DFT results

crystal; space group; case; functional; remark; result
zincblende GaP; -; Si_Ga-v_Ga pair, charge 0, Cs symmetry, local vibrational mode: the 2nd highest of 4; DFT (r2SCAN); "the ground state's spin is unsure; a nearby empty level may soften the modes too much"; isotope shift of the harmonic wavenumber (³⁰Si in place of ²⁸Si at the defect's Si) -7.9 cm-1
quartz-type GeO2; -; F_O-H_i pair, charge 0, C1 symmetry, local vibrational mode: the 2nd highest of 3, mainly a stretch of Ge-F, in a phonon gap; DFT (r2SCAN); its lab check passed, but had no case like this; "isotope shift of the harmonic wavenumber (D in place of the defect's H) -2.8 cm-1; harmonic H/D wavenumber ratio (D in place of the defect's H) 1.004"
alpha-GaN; -; B_Ga-Be_Ga pair, charge 0, Cs symmetry, local vibrational mode: the 9th highest of 11, in a phonon gap; DFT (r2SCAN); its lab check passed, but had no case like this; isotope shift of the harmonic wavenumber (¹⁰B in place of ¹¹B at the defect's B) 2.9 cm-1
o-HfO2; Pca21; C_O-Sr_Hf pair, charge -1, at a 3-fold site of O, C1 symmetry, local vibrational mode: the highest of 2, mainly a stretch of O-C; DFT (r2SCAN); its lab check passed, but had no case like this; "isotope shift of the harmonic wavenumber (¹³C in place of ¹²C at the defect's C) -22.0 cm-1; isotope shift of the harmonic wavenumber (¹⁸O in place of ¹⁶O at an O 1.47 Å from the defect's C) -14.9 cm-1"
tetragonal HfSiO4; I41/amd; F_O-Y_Hf pair, charge 0, Cs symmetry, local vibrational mode: the only one, mainly a stretch of Si-F, in a phonon gap; DFT (r2SCAN); its lab check passed, but had no case like this; isotope shift of the harmonic wavenumber (³⁰Si in place of ²⁸Si at a Si 1.65 Å from the defect's F) -8.5 cm-1